Simulation summary

LC-ωPBE-D3(BJ)/SMD//B3LYP-D4 predicts that Si-Br bond cleavage in Si(SiH₃)₃-Br (cluster model of halogen-etched Si) by aqueous HF₂⁻ (3 extra explicit H2O, [etchant] = 1 M, associative pathway) (remark: this method missed its lab check; the change with temperature is unreliable; rough, as its top isn't a saddle) has a log10 of the per-bond transition state theory rate in s⁻¹ at 80 °C in 1 M etchant of 5.6.
ωB97M-V/C-PCM//B3LYP-D4 predicts that the aqueous cleavage of the Si-N bond of SiF3-N(SiH3)2 (a cluster model of silicon nitride) by H2PO4⁻ (3 further explicit waters, etchant at 1 mol/L, associative path) (remark: this method missed its lab check; the change with temperature is unreliable; another path, with a much lower barrier, may be taken instead; ωB97M-V's Si-N barriers are far below those from measured etch rates) has a log10 of the per-bond transition state theory rate in s⁻¹ at 80 °C in 1 M etchant of 5.0 and a log10 of the per-bond transition state theory rate in s⁻¹ at 160 °C in 1 M etchant of 4.5.
r2SCAN-D4/SMD//B3LYP-D4 predicts that the aqueous cleavage of the Si-H bond of Si(SiH3)(NH2)(OH)-H (a cluster model of silicon with nitrogen) by HF2⁻ (3 extra explicit H2O, [etchant] = 1 M, associative pathway) (remark: this method missed its lab check; the change with temperature is unreliable; probably overstates the barrier, as another protonated group would leave first) has a log10 of the per-bond transition state theory rate in s⁻¹ at 80 °C in 1 M etchant of 1.4.
PBE0-D3(BJ)/SMD//B3LYP-D4 gives water attack on a Si(OH)₃-CH₂SiH₃ cluster representing SiC or SiCO with Si–C bond rupture in aqueous medium (1 further explicit water, in pure water, direct path with no adduct) (remark: this method missed its lab check; the change with temperature is unreliable) a log10(k_Eyring/s⁻¹) per bond at 80 °C in pure water of -16.1 and a log10(k_Eyring/s⁻¹) per bond at 160 °C in pure water of -12.1.
ωB97M-V/C-PCM//B3LYP-D4 predicts that the aqueous cleavage of the Ge-Ge bond of GeH(OH)2-GeH3 (a cluster model of germanium) by water (3 further explicit waters, in pure water, direct path with no adduct) (remark: this method missed its lab check; the change with temperature is unreliable; ωB97M-V's barriers for Ge and SiGe are far above those from measured etch rates) has a log10(k_Eyring/s⁻¹) per bond at 80 °C in pure water of -10.7 and a log10(k_Eyring/s⁻¹) per bond at 160 °C in pure water of -7.9.
ωB97M-V/C-PCM//B3LYP-D4 predicts that the aqueous cleavage of the Si-Si bond of SiF-Si across the dimer of a nine-atom cage cut from Si(100) and capped with H (a cluster model of silicon) by F⁻ (3 further explicit waters, etchant at 1 mol/L, associative path) (remark: this method missed its lab check; the change with temperature is unreliable) has a log10 of the per-bond transition state theory rate in s⁻¹ at 80 °C in 1 M etchant of 5.4.
r2SCAN-D4/SMD//B3LYP-D4 gives OH⁻-induced splitting of NbO(OH)₂-ONbO(OH)₂ (Nb₂O₅ model cluster) at its Nb–O bond under aqueous conditions (hydrolysis reaction, 3 additional explicit waters, etchant concentration 1 mol/L) (remark: this method missed its lab check; the change with temperature is unreliable; the metal has fewer neighbors than in many solids, so may react far more easily than its film; the metal may hold too few waters; ωB97M-V's barriers on metals are below measured ones; forms with a further bridge, which can be much lower, were left out) a log10 of the per-bond transition state theory rate in s⁻¹ at 80 °C in 1 M etchant of 5.1.
ωB97M-V/C-PCM//B3LYP-D4 predicts that the splitting of the Hf–N bond of Hf(OH)₃-NHHf(OH)₃ (a molecular model of the oxidised surface of hafnium nitride) on reaction with HCl in water (via initial addition of the incoming ligand to the metal, 1 M etchant as a preformed complex, 3 added explicit waters) (remark: this method missed its lab check; the change with temperature is unreliable; the metal has fewer neighbors than in many solids, so may react far more easily than its film; the metal may hold too few waters; ωB97M-V's barriers on metals are below measured ones; forms with a further bridge, which can be much lower, were left out) has a log10 k (Eyring, per bond, k in s⁻¹, 80 °C, 1 M preassociated etchant) of 1.4.
PBE0-D3(BJ)/SMD//B3LYP-D4 gives GeH(SiH₃)(OH)-H + HF₂⁻ (aqueous Ge-H cleavage, SiGe cluster model) (3 extra explicit H2O, [etchant] = 1 M, associative pathway) (remark: this method missed its lab check; the change with temperature is unreliable; ωB97M-V's barriers for Ge and SiGe are far above those from measured etch rates) a log10 of the per-bond transition state theory rate in s⁻¹ at 80 °C in 1 M etchant of -5.5.
LC-ωPBE-D3(BJ)/SMD//B3LYP-D4 predicts that Si(CH₃)₂(OH)–OH + F⁻(aq) (Si–O cleavage, low-k OSG cluster model) (3 extra explicit H2O, [etchant] = 1 M, associative pathway) (remark: this method missed its lab check; the change with temperature is unreliable) has a log10 of the per-bond transition state theory rate in s⁻¹ at 80 °C in 1 M etchant of -4.5.
LC-ωPBE-D3(BJ)/SMD//B3LYP-D4 predicts that the Hf–N bond-breaking step in wet etching of surface-oxidized hafnium nitride by aqueous H₂O₂ (Hf(OH)₃-NH₂ cluster, no O–O scission) (pathway with the entering group first bound to the metal, at 1 M etchant with 3 more explicit waters) (remark: this method missed its lab check; the change with temperature is unreliable; the metal has fewer neighbors than in many solids, so may react far more easily than its film; the metal may hold too few waters; ωB97M-V's barriers on metals are below measured ones) has a log10 of the per-bond transition state theory rate in s⁻¹ at 80 °C in 1 M etchant of 4.8.
r2SCAN-D4/SMD//B3LYP-D4 predicts that HF₂⁻-induced splitting of Si(OH)F₂-OSiH₃ (SiO₂ model cluster) at its Si–O bond under aqueous conditions (2 extra explicit H2O, [etchant] = 1 M, associative pathway) (remark: this method missed its lab check; the change with temperature is unreliable) has a log10 of the per-bond transition state theory rate in s⁻¹ at 80 °C in 1 M etchant of 8.2.